Relaxed structures from a DFT study of interstitial H near the interface of HfO2 on Si(001)

They can include metastable forms and reference structures, such as a clean host or a free molecule. Learned potentials proposed many of the starting structures, and made any amorphous part.

A periodic cell (H5Hf39O90Si104, net moment 1 μB), relaxed in r2SCAN:
238
Lattice="10.8885 0 0 0 10.8885 0 -0.3885 -0.5417 31.6355" pbc="T T T"
O 1.328 9.335 0.148
O 1.197 4.142 0.27
Si 7.64 8.379 0.378
Si 0.163 10.47 0.392
Si 5.363 10.709 0.424
Si 2.411 3.067 0.534
Si 10.874 5.184 0.646
Si 7.453 3.175 0.727
Si 5.837 4.969 0.716
Si 2.395 8.211 0.678
Si 1.24 1.303 1.664
Si 9.329 9.473 1.688
Si 6.541 1.335 1.836
Si 9.308 4.023 1.92
Si 3.983 4.1 1.918
Si 6.702 6.79 1.891
Si 3.929 9.495 1.869
Si 1.146 6.74 1.963
Si 8.015 -0.024 3.103
Si 10.73 2.59 3.127
Si 2.554 0.011 3.169
Si 5.282 8.12 3.218
Si 10.631 8.146 3.193
Si 5.225 2.656 3.277
Si 2.593 5.432 3.262
Si 8.06 5.471 3.294
Si 9.356 1.302 4.531
Si 1.204 3.989 4.507
Si 1.154 9.521 4.513
Si 6.665 9.51 4.518
Si 3.882 1.309 4.62
Si 6.634 4.063 4.57
Si 3.915 6.796 4.616
Si 9.395 6.803 4.659
Si 5.297 -0.046 5.911
Si 10.702 -0.029 5.916
Si 2.535 2.686 5.944
Si 8.011 2.69 5.903
Si 10.782 5.376 5.907
Si 2.528 8.175 5.909
Si 7.993 8.177 5.941
Si 5.276 5.417 5.952
Si 1.168 1.33 7.284
Si 6.636 1.337 7.283
Si 3.909 4.047 7.306
Si 9.379 4.051 7.264
Si 1.254 6.732 7.286
Si 6.644 6.798 7.288
Si 3.917 9.499 7.271
Si 9.323 9.55 7.309
H 10.096 7.122 7.374
Si 2.549 -0.031 8.613
Si 10.716 2.698 8.644
Si 8.016 5.422 8.613
Si 5.26 8.133 8.64
Si 10.641 8.084 8.612
Si 7.976 0 8.681
Si 5.271 2.68 8.654
Si 2.583 5.401 8.7
Si 3.882 1.314 10.005
Si 9.364 1.357 10.017
Si 1.179 4.039 10.037
Si 6.657 4.075 9.97
Si 9.337 6.738 10.049
Si 3.946 6.776 10.042
Si 1.212 9.487 9.972
Si 6.601 9.491 10.019
Si -0.133 -0.019 11.326
Si 8.016 2.75 11.348
Si 5.223 -0.04 11.379
Si 2.542 2.669 11.395
Si 5.309 5.391 11.379
Si 10.722 5.404 11.414
Si 2.559 8.144 11.36
Si 7.939 8.088 11.371
Si 6.579 1.424 12.626
Si 9.354 9.493 12.587
Si 3.935 4.028 12.726
Si 1.242 6.767 12.728
Si 1.19 1.315 12.79
Si 9.362 4.055 12.8
Si 6.62 6.724 12.813
Si 3.877 9.481 12.787
Si 7.986 0.044 13.81
Si 10.687 8.145 13.959
Si 5.27 2.692 14.135
Si 2.646 5.41 14.098
Si 5.213 8.08 14.144
Si 2.539 -0.035 14.192
Si -0.128 2.719 14.17
Si 7.995 5.367 14.211
Si 6.68 9.59 15.151
Si 9.236 1.317 15.306
Si 9.468 6.764 15.415
Si 1.117 9.415 15.433
Si 1.31 4.088 15.517
Si 3.96 1.3 15.566
Si 6.593 4.019 15.611
Si 3.92 6.721 15.644
Si 8.11 8.339 16.435
Si 10.324 10.598 16.559
Si 0.336 5.862 16.72
Si 1.98 7.615 16.664
Si 5.551 -0.019 16.75
Si 7.68 2.289 16.793
Si 2.909 2.959 16.893
Si 5.141 5.2 17.108
O 9.175 9.483 17.201
O 6.634 1.103 17.332
O 6.974 7.646 17.328
O 4.028 4.014 17.575
O 10.583 0.425 18.022
H 8.379 2.833 17.982
O 4.999 9.886 17.962
H 2.159 8.046 18.069
O -0.018 5.412 18.23
O 2.346 2.319 18.289
O 5.731 5.754 18.535
Hf 5.969 7.999 19.033
Hf 9.221 10.231 19.308
O 7.71 8.982 19.404
Hf 0.988 1.397 19.462
O 1.666 10.293 19.54
O 3.903 7.888 19.576
Hf 3.67 9.999 19.703
O 10.568 2.839 19.785
O 8.571 6.15 19.844
O 8.078 0.9 19.88
O 4.323 1.061 19.928
O 5.968 3.013 20.028
Hf 10.108 4.859 19.972
Hf 3.934 3.169 20.201
O 10.108 8.743 20.303
Hf 6.823 4.956 20.442
O 2.474 4.558 20.482
O 5.483 9.727 20.62
O 8.498 3.776 20.657
O 6.511 7.129 20.746
O 10.479 0.377 20.784
Hf 6.24 0.897 20.77
O 2.08 1.969 21.069
O 4.809 5.06 21.05
Hf 3.332 6.618 21.135
Hf 8.378 7.851 21.17
Hf 9.204 2.01 21.382
O 0.344 5.281 21.544
Hf 0.853 9.581 21.477
O 1.517 7.648 21.576
O 2.946 10.071 21.633
O 7.622 9.901 21.882
O 7.303 1.943 22.181
O 4.043 2.882 22.237
Hf 1.659 3.812 22.284
O 4.415 7.671 22.328
O 9.136 6.353 22.414
O 6.897 4.947 22.492
O 5.24 0.472 22.642
O -0.228 2.829 22.558
Hf 3.195 0.871 22.742
Hf 5.696 9.116 22.75
O 3.032 5.438 22.931
O 10.183 8.742 22.851
Hf 0.159 6.77 22.999
Hf 5.014 4.532 23.22
O 7.414 7.968 23.243
O 1.071 -0.241 23.262
O 9.218 0.776 23.397
O 2.037 2.263 23.682
Hf 8.619 9.761 23.715
Hf 7.835 6.013 24.015
Hf 0.207 1.485 24.089
Hf 6.785 1.493 24.093
O 0.863 5.046 24.06
O 1.638 7.736 24.344
O 5.986 3.253 24.4
O 6.673 10.36 24.43
O 3.303 -0.246 24.492
O 5.726 5.998 24.511
O 9.935 6.662 24.838
O 4.967 8.596 24.752
Hf 2.619 5.998 24.949
O 3.665 4.245 25.09
O 8.548 4.425 25.212
Hf 1.66 9.583 25.265
O 0.252 2.866 25.541
O 5.131 1.342 25.592
O 8.865 9.623 25.704
O 0.728 0.406 25.796
O 7.997 1.52 25.764
Hf 10.518 4.81 25.768
O 7.653 7.05 25.84
Hf 4.787 10.28 25.893
Hf 5.676 7.262 26.095
Hf 4.386 3 26.406
O 1.413 5.666 26.547
O 3.663 6.837 26.489
Hf 9.411 7.778 26.57
O 0.352 8.714 26.73
Hf 7.802 3.294 26.847
O 3.058 9.494 26.785
O 5.943 4.193 26.894
O 6.233 9.205 27.048
Hf 8.014 -0.129 27.31
O 2.513 2.7 27.343
Hf 0.484 1.832 27.362
O 9.778 3.388 27.358
O 9.895 5.998 27.51
O 4.499 0.33 27.939
O 9.824 0.502 27.865
O 7.1 1.706 28.018
Hf 2.339 6.675 28.119
O 6.123 6.738 28.11
O 8.9 8.903 28.215
O 1.439 0.226 28.551
O 7.83 4.33 28.742
O 3.681 5.295 28.68
Hf -0.065 9.726 28.688
O 4.739 2.957 28.766
Hf 3.129 9.936 28.807
Hf 5.862 4.895 28.88
Hf 10.094 4.632 29.02
O 1.647 8.468 28.999
O 0.536 2.981 29.093
O 6.941 -0.439 29.19
Hf 2.511 3.626 29.156
O 1.205 5.374 29.183
O 4.386 8.448 29.242
Hf 6.369 8.484 29.177
Hf 5.64 1.171 29.278
O 7.492 7.356 30.487
O 10.21 10.239 30.514
O 4.431 -0.03 30.646
O 2.785 2.428 30.736
O 5.368 4.868 30.797
H 7.277 2.295 30.883
O 9.775 5.119 30.915
H 2.661 6.989 31.16
O 6.091 9.018 31.577

A periodic cell (H5Hf39O90Si104, charge +1), relaxed in r2SCAN:
238
Lattice="10.8885 0 0 0 10.8885 0 -0.3885 -0.5417 31.6355" pbc="T T T"
O 1.353 9.334 0.15
O 1.206 4.136 0.283
Si 7.663 8.386 0.37
Si 0.181 10.46 0.38
Si 5.395 10.724 0.428
Si 2.424 3.062 0.524
Si -0.006 5.179 0.639
Si 7.474 3.172 0.726
Si 5.854 4.963 0.707
Si 2.423 8.209 0.667
Si 1.256 1.295 1.65
Si 9.35 9.472 1.685
Si 6.567 1.338 1.848
Si 9.323 4.018 1.92
Si 4.002 4.091 1.908
Si 1.164 6.739 1.947
Si 6.726 6.787 1.875
Si 3.954 9.498 1.86
Si 8.041 -0.026 3.105
Si 10.741 2.571 3.11
Si 2.573 0.01 3.157
Si 2.61 5.431 3.244
Si 5.317 8.122 3.2
Si 10.653 8.143 3.18
Si 5.242 2.655 3.277
Si 8.071 5.466 3.287
Si 9.376 1.297 4.536
Si 1.226 3.968 4.474
Si 1.165 9.523 4.497
Si 6.691 9.507 4.517
Si 3.897 1.304 4.613
Si 6.649 4.061 4.567
Si 3.955 6.788 4.585
Si 9.408 6.806 4.639
Si 10.759 5.322 5.848
Si 5.314 -0.047 5.908
Si 10.726 -0.033 5.921
Si 2.548 2.682 5.939
Si 8.022 2.686 5.9
Si 5.292 5.411 5.946
Si 2.586 8.202 5.862
Si 8.002 8.154 5.942
Si 1.44 6.556 7.071
Si 1.177 1.338 7.285
Si 6.641 1.343 7.282
Si 3.933 4.034 7.3
Si 9.383 4.044 7.272
Si 6.64 6.797 7.289
Si 3.937 9.507 7.279
Si 9.305 9.565 7.297
H 0.329 7.336 7.904
Si 2.567 -0.007 8.609
Si 10.72 2.697 8.65
Si 8.017 5.431 8.606
Si 5.27 8.139 8.648
Si 7.965 0.009 8.693
Si 5.289 2.685 8.664
Si 2.612 5.376 8.715
Si 10.497 8.35 8.895
Si 3.888 1.333 10.018
Si 9.363 1.365 10.025
Si 1.169 4.045 10.043
Si 6.665 4.09 9.981
Si 3.95 6.792 10.047
Si 6.592 9.504 10.035
Si 1.256 9.553 10.037
Si 9.29 6.739 10.095
Si -0.138 0.018 11.369
Si 5.22 -0.024 11.394
Si 2.541 2.687 11.406
Si 8.018 2.761 11.357
Si 5.308 5.403 11.388
Si 10.726 5.417 11.427
Si 2.569 8.147 11.388
Si 7.907 8.109 11.411
Si 6.579 1.438 12.636
Si 9.351 9.505 12.609
Si 3.937 4.042 12.736
Si 1.239 6.778 12.747
Si 1.194 1.343 12.818
Si 9.359 4.067 12.81
Si 6.601 6.731 12.843
Si 3.88 9.495 12.806
Si 7.982 0.059 13.824
Si 10.685 8.155 13.976
Si 5.27 2.703 14.143
Si 2.647 5.422 14.11
Si 2.538 -0.023 14.208
Si -0.133 2.739 14.189
Si 7.991 5.376 14.225
Si 5.204 8.095 14.169
Si 6.678 9.604 15.162
Si 9.232 1.333 15.319
Si 9.462 6.773 15.427
Si 1.115 9.428 15.445
Si 1.308 4.102 15.527
Si 3.961 1.313 15.572
Si 6.589 4.029 15.622
Si 3.911 6.734 15.661
Si 8.102 8.348 16.446
Si 10.318 -0.281 16.568
Si 0.332 5.873 16.732
Si 1.972 7.628 16.679
Si 5.546 -0.008 16.76
Si 7.675 2.301 16.81
Si 2.904 2.966 16.899
Si 5.135 5.209 17.117
O 9.172 9.49 17.199
O 6.628 1.114 17.337
O 6.958 7.653 17.323
O 4.022 4.023 17.569
O 10.578 0.433 18.025
H 8.375 2.848 17.997
O 4.988 9.894 17.957
H 2.152 8.062 18.081
O -0.021 5.413 18.234
O 2.339 2.317 18.283
O 5.726 5.76 18.539
Hf 5.965 8.002 19.046
Hf 9.22 10.233 19.315
O 7.712 8.98 19.398
Hf 0.987 1.399 19.471
O 1.66 10.293 19.536
O 3.898 7.887 19.572
Hf 3.663 9.999 19.705
O 10.565 2.84 19.785
O 8.565 6.148 19.837
O 8.077 0.902 19.878
O 4.323 1.06 19.928
O 5.97 3.014 20.02
Hf 10.102 4.859 19.979
Hf 3.939 3.167 20.214
O 10.11 8.741 20.297
Hf 6.823 4.954 20.447
O 2.475 4.553 20.483
O 5.483 9.72 20.611
O 8.497 3.776 20.664
O 10.478 0.377 20.786
Hf 6.24 0.892 20.769
O 6.511 7.13 20.752
O 2.082 1.967 21.072
O 4.809 5.056 21.053
Hf 3.327 6.613 21.134
Hf 8.383 7.849 21.17
Hf 9.2 2.008 21.387
O 0.345 5.278 21.544
Hf 0.85 9.576 21.476
O 1.515 7.645 21.574
O 2.942 10.07 21.632
O 7.623 9.898 21.875
O 7.296 1.942 22.178
O 4.051 2.873 22.242
Hf 1.656 3.809 22.286
O 4.41 7.669 22.323
O 9.134 6.346 22.406
O 6.896 4.941 22.494
O 5.24 0.46 22.639
O -0.229 2.826 22.559
Hf 3.196 0.866 22.744
Hf 5.696 9.107 22.745
O 10.175 8.735 22.841
O 3.032 5.434 22.929
Hf 0.156 6.767 22.997
Hf 5.014 4.527 23.223
O 7.417 7.967 23.243
O 1.065 -0.253 23.266
O 9.214 0.776 23.392
O 2.035 2.256 23.681
Hf 8.618 9.76 23.711
Hf 7.833 6.012 24.011
Hf 0.205 1.478 24.088
Hf 6.782 1.492 24.09
O 0.861 5.042 24.056
O 1.633 7.731 24.341
O 5.992 3.254 24.41
O 6.674 10.358 24.43
O 3.299 -0.254 24.49
O 5.723 5.998 24.507
O 4.967 8.591 24.745
O 9.931 6.659 24.832
Hf 2.616 5.994 24.942
O 3.663 4.241 25.083
O 8.546 4.421 25.203
Hf 1.658 9.579 25.257
O 0.249 2.86 25.539
O 5.126 1.338 25.578
O 8.872 9.62 25.699
O 0.727 0.4 25.796
O 7.999 1.518 25.757
Hf 10.514 4.803 25.76
O 7.648 7.042 25.84
Hf 4.793 10.276 25.882
Hf 5.671 7.256 26.09
Hf 4.384 2.996 26.398
O 1.408 5.653 26.539
O 3.657 6.831 26.486
Hf 9.406 7.772 26.564
O 0.353 8.704 26.735
Hf 7.795 3.296 26.835
O 3.063 9.481 26.779
O 5.936 4.199 26.889
O 6.236 9.204 27.042
Hf 8.015 -0.124 27.298
O 2.509 2.698 27.336
Hf 0.482 1.828 27.358
O 9.772 3.382 27.354
O 9.894 5.992 27.505
O 4.497 0.332 27.929
O 9.825 0.495 27.863
O 7.099 1.712 28.006
Hf 2.317 6.662 28.105
O 6.113 6.741 28.109
O 8.893 8.897 28.21
O 1.439 0.219 28.549
O 7.825 4.334 28.736
O 3.67 5.3 28.684
Hf -0.064 9.718 28.672
O 4.732 2.961 28.758
Hf 3.129 9.926 28.782
Hf 5.855 4.896 28.868
Hf 10.083 4.624 29.011
O 1.656 8.458 28.995
O 0.531 2.976 29.091
Hf 2.508 3.624 29.144
O 6.949 -0.429 29.181
O 1.193 5.367 29.181
Hf 6.396 8.491 29.158
Hf 5.636 1.173 29.263
O 4.421 8.491 29.277
O 7.513 7.365 30.483
O 10.216 10.221 30.51
O 4.47 0.01 30.674
O 2.789 2.426 30.728
O 5.374 4.862 30.794
H 7.314 2.286 30.891
O 9.772 5.107 30.917
H 2.69 6.982 31.154
O 6.126 9.034 31.602

A periodic cell (H5Hf39O90Si104, charge +1), relaxed in r2SCAN:
238
Lattice="10.8885 0 0 0 10.8885 0 -0.3885 -0.5417 31.6355" pbc="T T T"
O 1.36 9.346 0.152
O 1.21 4.139 0.282
Si 7.657 8.376 0.366
Si 0.181 10.465 0.382
Si 5.392 10.719 0.426
Si 2.424 3.062 0.524
Si -0.003 5.183 0.639
Si 7.479 3.169 0.722
Si 5.857 4.96 0.705
Si 2.422 8.214 0.671
Si 1.257 1.3 1.657
Si 9.352 9.453 1.674
Si 6.566 1.337 1.842
Si 9.325 4.018 1.916
Si 4.006 4.09 1.904
Si 6.713 6.787 1.88
Si 3.955 9.497 1.866
Si 1.164 6.742 1.951
Si 8.035 -0.049 3.081
Si 10.751 2.59 3.12
Si 2.571 0.007 3.16
Si 2.628 5.44 3.237
Si 5.302 8.116 3.215
Si 10.651 8.143 3.189
Si 5.241 2.654 3.275
Si 8.07 5.464 3.276
Si 9.389 1.258 4.496
Si 1.245 3.997 4.482
Si 1.18 9.512 4.507
Si 6.687 9.505 4.516
Si 3.896 1.307 4.613
Si 6.648 4.068 4.56
Si 3.935 6.797 4.612
Si 9.392 6.798 4.638
Si 7.998 2.615 5.835
Si 5.307 -0.05 5.907
Si 10.722 -0.051 5.915
Si 2.549 2.687 5.94
Si -0.049 5.422 5.86
Si 2.538 8.163 5.909
Si 8.013 8.17 5.942
Si 5.281 5.404 5.953
Si 9.6 3.829 7.03
Si 1.19 1.317 7.276
Si 6.65 1.317 7.291
Si 3.906 4.054 7.31
Si 1.227 6.776 7.311
Si 6.578 6.865 7.274
Si 3.904 9.518 7.266
Si 9.364 9.51 7.314
H 8.595 4.793 7.784
Si 2.559 -0.02 8.624
Si 5.273 2.682 8.647
Si 7.996 -0.031 8.678
Si 10.761 2.663 8.679
Si 2.572 5.422 8.69
Si 10.726 8.141 8.652
Si 5.222 8.177 8.662
Si 7.796 5.658 8.85
Si 3.888 1.328 10.016
Si 9.353 1.349 10.022
Si 1.192 4.063 10.045
Si 6.606 4.055 10.036
Si 1.217 9.51 9.995
Si 6.598 9.505 10.033
Si 3.929 6.787 10.052
Si 9.396 6.815 10.082
Si -0.13 0.001 11.347
Si 5.224 -0.024 11.393
Si 2.542 2.683 11.406
Si 8.027 2.754 11.367
Si 5.278 5.414 11.419
Si 10.726 5.407 11.431
Si 7.933 8.119 11.398
Si 2.557 8.16 11.379
Si 6.576 1.438 12.64
Si 9.355 9.519 12.612
Si 1.239 6.782 12.743
Si 1.192 1.331 12.805
Si 3.919 4.038 12.755
Si 9.362 4.067 12.816
Si 6.621 6.737 12.832
Si 3.88 9.493 12.801
Si 7.982 0.063 13.829
Si 10.683 8.156 13.974
Si 5.268 2.704 14.149
Si 2.636 5.426 14.118
Si 2.54 -0.024 14.204
Si -0.129 2.731 14.184
Si 7.992 5.376 14.227
Si 5.212 8.095 14.159
Si 6.678 9.604 15.163
Si 9.235 1.333 15.321
Si 9.463 6.774 15.428
Si 1.116 9.427 15.442
Si 1.302 4.099 15.531
Si 3.958 1.31 15.573
Si 6.59 4.03 15.624
Si 3.916 6.735 15.656
Si 8.102 8.348 16.446
Si 10.32 -0.282 16.568
Si 0.332 5.873 16.734
Si 1.976 7.628 16.676
Si 5.545 -0.008 16.761
Si 7.676 2.302 16.811
Si 2.903 2.966 16.9
Si 5.134 5.211 17.117
O 9.173 9.489 17.199
O 6.628 1.115 17.335
O 6.957 7.653 17.323
O 4.02 4.025 17.566
O 10.578 0.432 18.025
H 8.374 2.848 17.999
O 4.988 9.894 17.959
H 2.155 8.062 18.078
O -0.02 5.418 18.238
O 2.34 2.318 18.285
O 5.724 5.761 18.539
Hf 5.965 8.001 19.047
Hf 9.22 10.232 19.315
O 7.712 8.98 19.398
Hf 0.986 1.399 19.471
O 1.66 10.293 19.537
O 3.898 7.887 19.573
Hf 3.663 9.999 19.706
O 10.564 2.84 19.785
O 8.564 6.148 19.837
O 8.076 0.902 19.878
O 4.322 1.059 19.928
O 5.969 3.014 20.02
Hf 10.101 4.859 19.981
Hf 3.938 3.166 20.214
O 10.11 8.74 20.298
Hf 6.822 4.953 20.447
O 2.475 4.552 20.483
O 5.483 9.72 20.611
O 8.496 3.776 20.665
O 10.477 0.377 20.786
Hf 6.239 0.891 20.769
O 6.51 7.13 20.753
O 2.082 1.967 21.072
O 4.809 5.056 21.054
Hf 3.326 6.612 21.134
Hf 8.382 7.849 21.17
Hf 9.199 2.008 21.387
O 0.345 5.278 21.544
Hf 0.85 9.576 21.476
O 1.514 7.645 21.575
O 2.941 10.069 21.633
O 7.623 9.897 21.875
O 7.296 1.942 22.178
O 4.051 2.872 22.243
Hf 1.655 3.809 22.286
O 4.409 7.669 22.323
O 9.134 6.345 22.406
O 6.896 4.94 22.494
O 5.239 0.459 22.639
O -0.23 2.826 22.559
Hf 3.195 0.865 22.745
Hf 5.696 9.106 22.745
O 10.176 8.735 22.842
O 3.031 5.433 22.929
Hf 0.156 6.767 22.997
Hf 5.014 4.527 23.223
O 7.416 7.966 23.243
O 1.065 -0.252 23.266
O 9.214 0.776 23.392
O 2.035 2.257 23.681
Hf 8.617 9.76 23.712
Hf 7.834 6.011 24.011
Hf 0.204 1.478 24.088
Hf 6.782 1.49 24.09
O 0.861 5.041 24.056
O 1.632 7.731 24.342
O 5.991 3.253 24.41
O 6.674 10.357 24.43
O 3.298 -0.253 24.491
O 5.723 5.997 24.506
O 4.966 8.591 24.744
O 9.93 6.659 24.833
Hf 2.616 5.994 24.943
O 3.663 4.241 25.083
O 8.546 4.421 25.204
Hf 1.656 9.579 25.258
O 0.248 2.86 25.539
O 5.126 1.337 25.579
O 8.871 9.619 25.7
O 0.725 0.4 25.797
O 7.998 1.517 25.758
Hf 10.514 4.803 25.761
O 7.648 7.042 25.84
Hf 4.791 10.275 25.883
Hf 5.67 7.256 26.089
Hf 4.384 2.996 26.398
O 1.408 5.653 26.54
O 3.658 6.83 26.486
Hf 9.405 7.771 26.565
O 0.351 8.705 26.735
Hf 7.796 3.294 26.835
O 3.061 9.48 26.78
O 5.937 4.197 26.889
O 6.235 9.203 27.041
Hf 8.014 -0.125 27.299
O 2.509 2.698 27.336
Hf 0.481 1.828 27.358
O 9.772 3.381 27.354
O 9.894 5.992 27.505
O 4.495 0.331 27.929
O 9.824 0.495 27.864
O 7.097 1.71 28.007
Hf 2.319 6.662 28.107
O 6.112 6.74 28.106
O 8.893 8.896 28.212
O 1.438 0.219 28.549
O 7.826 4.332 28.736
O 3.671 5.298 28.684
Hf -0.065 9.718 28.674
O 4.732 2.96 28.758
Hf 3.127 9.925 28.785
Hf 5.857 4.896 28.867
Hf 10.084 4.624 29.012
O 1.654 8.458 28.997
O 0.531 2.976 29.092
Hf 2.508 3.623 29.145
O 6.946 -0.431 29.181
O 1.194 5.367 29.181
Hf 6.391 8.489 29.157
Hf 5.635 1.171 29.263
O 4.416 8.484 29.273
O 7.5 7.352 30.48
O 10.216 10.225 30.511
O 4.465 0.003 30.67
O 2.79 2.425 30.728
O 5.375 4.86 30.794
H 7.319 2.284 30.887
O 9.775 5.11 30.917
H 2.686 6.985 31.159
O 6.126 9.031 31.599

A periodic cell (H5Hf39O90Si104, net moment 1 μB), relaxed in r2SCAN:
238
Lattice="10.8885 0 0 0 10.8885 0 -0.3885 -0.5417 31.6355" pbc="T T T"
O 1.324 9.342 0.145
O 1.2 4.137 0.272
Si 7.641 8.386 0.376
Si 0.17 10.488 0.387
Si 5.363 10.713 0.424
Si 2.421 3.071 0.538
Si 10.879 5.18 0.649
Si 7.47 3.182 0.75
Si 5.859 4.976 0.737
Si 2.399 8.221 0.668
Si 1.253 1.307 1.672
Si 9.324 9.494 1.666
Si 6.542 1.339 1.839
Si 9.324 4.03 1.947
Si 3.989 4.111 1.925
Si 1.154 6.742 1.949
Si 6.724 6.805 1.918
Si 3.929 9.5 1.87
Si 8.01 -0.025 3.107
Si 10.735 2.58 3.14
Si 10.642 8.174 3.141
Si 2.564 0.017 3.176
Si 5.274 8.119 3.222
Si 5.231 2.665 3.282
Si 2.588 5.436 3.269
Si 8.085 5.484 3.33
Si 9.355 1.291 4.54
Si 1.209 3.977 4.516
Si 1.159 9.519 4.502
Si 6.636 9.525 4.517
Si 3.884 1.321 4.628
Si 6.642 4.067 4.581
Si 3.912 6.796 4.623
Si 9.475 6.909 4.733
H 10.424 7.706 5.779
Si 10.689 -0.059 5.919
Si 5.279 -0.045 5.922
Si 8 2.669 5.907
Si 10.785 5.319 5.936
Si 2.506 8.15 5.913
Si 2.529 2.678 5.959
Si 5.263 5.403 5.954
Si 7.924 8.193 5.953
Si 1.155 1.312 7.285
Si 6.636 1.317 7.294
Si 3.9 4.041 7.32
Si 9.357 4.022 7.275
Si 1.203 6.738 7.303
Si 6.616 6.783 7.296
Si 3.898 9.486 7.269
Si 9.329 9.495 7.316
Si 2.544 -0.037 8.619
Si 8.011 5.419 8.612
Si 5.245 8.128 8.649
Si 10.701 8.107 8.647
Si 7.987 -0.028 8.686
Si 5.274 2.675 8.661
Si 10.713 2.685 8.654
Si 2.564 5.407 8.697
Si 3.88 1.31 10.008
Si 9.359 1.344 10.026
Si 1.179 4.033 10.039
Si 6.656 4.074 9.977
Si 9.35 6.745 10.024
Si 3.934 6.768 10.049
Si 1.202 9.484 9.981
Si 6.595 9.484 10.023
Si -0.133 -0.022 11.339
Si 5.22 -0.045 11.383
Si 2.54 2.665 11.398
Si 8.014 2.746 11.352
Si 5.306 5.389 11.384
Si 10.718 5.399 11.407
Si 2.555 8.143 11.368
Si 7.94 8.079 11.361
Si 6.576 1.42 12.629
Si 9.349 9.484 12.589
Si 3.934 4.024 12.729
Si 1.236 6.761 12.729
Si 1.191 1.311 12.797
Si 9.362 4.053 12.801
Si 6.623 6.72 12.813
Si 3.876 9.477 12.793
Si 7.984 0.037 13.811
Si 10.684 8.14 13.963
Si 5.268 2.688 14.139
Si 2.643 5.406 14.099
Si 5.215 8.076 14.146
Si 2.539 -0.039 14.2
Si -0.128 2.717 14.172
Si 7.995 5.364 14.214
Si 6.68 9.587 15.155
Si 9.237 1.312 15.305
Si 9.467 6.759 15.42
Si 1.116 9.411 15.436
Si 1.31 4.084 15.521
Si 3.96 1.297 15.572
Si 6.593 4.015 15.614
Si 3.92 6.716 15.645
Si 8.111 8.337 16.439
Si 10.324 10.595 16.563
Si 0.337 5.859 16.724
Si 1.981 7.612 16.666
Si 5.552 -0.022 16.755
Si 7.681 2.285 16.793
Si 2.91 2.957 16.897
Si 5.142 5.198 17.112
O 9.175 9.482 17.205
O 6.637 1.099 17.335
O 6.974 7.645 17.333
O 4.029 4.013 17.58
O 10.584 0.425 18.024
H 8.384 2.829 17.982
O 5.001 9.885 17.967
H 2.162 8.043 18.071
O -0.017 5.411 18.236
O 2.347 2.32 18.294
O 5.731 5.753 18.539
Hf 5.97 7.999 19.037
Hf 9.222 10.231 19.311
O 7.711 8.983 19.408
Hf 0.988 1.397 19.466
O 1.667 10.293 19.543
O 3.903 7.889 19.58
Hf 3.672 9.999 19.707
O 10.568 2.839 19.789
O 8.573 6.151 19.848
O 8.08 0.9 19.885
O 4.324 1.062 19.932
O 5.969 3.014 20.032
Hf 10.109 4.859 19.977
Hf 3.935 3.17 20.203
O 10.109 8.744 20.307
Hf 6.825 4.957 20.445
O 2.476 4.56 20.486
O 5.485 9.728 20.624
O 8.499 3.777 20.661
O 6.513 7.129 20.75
O 10.481 0.378 20.788
Hf 6.241 0.9 20.774
O 2.081 1.97 21.072
O 4.811 5.062 21.054
Hf 3.334 6.619 21.139
Hf 8.379 7.851 21.174
Hf 9.205 2.011 21.386
O 0.346 5.282 21.549
Hf 0.855 9.583 21.48
O 1.518 7.649 21.58
O 2.947 10.072 21.637
O 7.625 9.902 21.887
O 7.305 1.945 22.186
O 4.045 2.884 22.24
Hf 1.662 3.814 22.288
O 4.417 7.672 22.332
O 9.139 6.354 22.419
O 6.899 4.948 22.496
O 5.242 0.474 22.645
O -0.226 2.831 22.562
Hf 3.197 0.873 22.744
Hf 5.698 9.117 22.753
O 3.034 5.44 22.936
O 10.186 8.743 22.856
Hf 0.162 6.772 23.004
Hf 5.016 4.534 23.223
O 7.416 7.969 23.247
O 1.073 -0.239 23.266
O 9.22 0.778 23.401
O 2.04 2.265 23.685
Hf 8.621 9.763 23.718
Hf 7.838 6.015 24.019
Hf 0.209 1.487 24.093
Hf 6.787 1.496 24.098
O 0.866 5.049 24.066
O 1.642 7.738 24.347
O 5.986 3.255 24.408
O 6.675 10.362 24.433
O 3.307 -0.245 24.493
O 5.73 5.999 24.516
O 9.939 6.665 24.843
O 4.971 8.595 24.756
Hf 2.621 6.001 24.955
O 3.668 4.248 25.092
O 8.551 4.428 25.217
Hf 1.663 9.587 25.266
O 0.256 2.87 25.544
O 5.134 1.342 25.595
O 8.865 9.625 25.708
O 0.734 0.411 25.799
O 7.999 1.523 25.768
Hf 10.522 4.814 25.773
O 7.656 7.051 25.844
Hf 4.79 10.28 25.895
Hf 5.68 7.261 26.1
Hf 4.393 3.005 26.407
O 3.668 6.836 26.497
O 1.418 5.669 26.555
Hf 9.414 7.78 26.574
O 0.353 8.719 26.73
O 3.061 9.497 26.787
Hf 7.806 3.297 26.852
O 5.947 4.197 26.902
O 6.235 9.205 27.053
Hf 8.018 -0.126 27.315
O 2.522 2.706 27.347
Hf 0.49 1.837 27.363
O 9.783 3.391 27.362
O 9.899 6.002 27.515
O 4.504 0.334 27.943
O 9.828 0.508 27.863
O 7.104 1.708 28.023
Hf 2.347 6.679 28.129
O 6.127 6.738 28.115
O 8.906 8.909 28.219
O 1.445 0.232 28.549
O 7.836 4.332 28.746
O 3.688 5.301 28.7
Hf -0.06 9.732 28.686
O 4.747 2.963 28.78
Hf 3.131 9.941 28.809
Hf 5.869 4.897 28.893
Hf 10.1 4.634 29.024
O 1.648 8.474 29
O 0.542 2.985 29.096
O 6.943 -0.438 29.195
Hf 2.517 3.629 29.161
O 1.209 5.378 29.19
O 4.382 8.445 29.239
Hf 6.366 8.486 29.178
Hf 5.644 1.173 29.282
O 7.489 7.356 30.487
O 10.223 10.263 30.509
O 4.43 -0.03 30.646
O 2.793 2.43 30.74
O 5.4 4.881 30.819
H 7.301 2.314 30.904
O 9.772 5.108 30.921
H 2.669 7.01 31.147
O 6.086 9.018 31.575
